First-principles data

According to revTPSS, KSbF6 (P42/mcm) (at 10 GPa) has an orientationally averaged effective hole mass (harmonic average) of 4.088 m0. At the GGA-PBEsol level, TiSiO4 (P2) (remark: doubtful) shows an orientationally averaged effective hole mass (harmonic average) of 2.161 m0. At the GGA-PBEsol level, ordered Ba0.5Ca0.5ZrO3 (Amm2) (remark: doubtful) shows an orientationally averaged effective hole mass (harmonic average) of 1.830 m0. At the GLLB-SC level, PbSiS4 (I-4) (at 1.5 GPa) shows an orientationally averaged effective hole mass (harmonic average) of 0.747 m0. According to r²SCAN, MgZnSiGeO6 (R3) (+3% biaxial strain in the (0001) plane, other dimensions held) (remark: doubtful) has an orientationally averaged effective hole mass (harmonic average) of 3.390 m0. At the r²SCAN level, cubic BaSnO3 (Pm-3m) (+0.5% uniaxial strain along [001]) (remark: doubtful) shows an orientationally averaged effective hole mass (harmonic average) of 1.035 m0. According to MS2, CuAgCl2 (P-4m2) has an orientationally averaged effective hole mass (harmonic average) of 0.856 m0. According to GGA-PBE, Si2As2O (Cmc21) (on the lattice of Si2P2O) has an orientationally averaged effective hole mass (harmonic average) of 0.432 m0. According to GGA-PBEsol, GeSi2N4 (Pm) ((100)-plane biaxial strain: +1.5%, cell clamped out of plane) has an orientationally averaged effective hole mass (harmonic average) of 1.159 m0. According to rSCAN, ordered Ga0.5Al0.5P0.5As0.5 (Pmm2) (-2.4% strain along [010], no Poisson relaxation) has an orientationally averaged effective hole mass (harmonic average) of 0.248 m0, an E_strain of 6.498 meV/atom and a uniaxial tensile stress (negative in compression) of -4.068 GPa. At the r²SCAN level, CdGeSTe (R3m) shows an orientationally averaged effective hole mass (harmonic average) of 0.422 m0. At the r²SCAN level, K2S2O4ClF (Pm) (-3% uniaxial strain along [100], other dimensions held) (remark: doubtful) shows an orientationally averaged effective hole mass (harmonic average) of 0.526 m0. At the GGA-PBE level, ordered GeS0.25Te0.25Se0.5 (Pm) ((001)-plane biaxial strain: -1.5%, cell clamped out of plane) shows an orientationally averaged effective hole mass (harmonic average) of 0.878 m0. At the PBE+SOC level, InGa2P3 (I-4m2) shows an orientationally averaged effective hole mass (harmonic average) of 0.231 m0. At the GGA-PBE level, K3TeF (Pm-3m) ((001)-plane biaxial strain: +2.4%, cell clamped out of plane) shows an orientationally averaged effective hole mass (harmonic average) of 0.693 m0. According to GGA-PBE, YPb2TaO6 (Amm2) (+4.5% uniaxial deformation along [010]) has an orientationally averaged effective hole mass (harmonic average) of 0.816 m0, an E_strain of 10.03 meV/atom and a uniaxial tensile stress (negative in compression) of 4.308 GPa.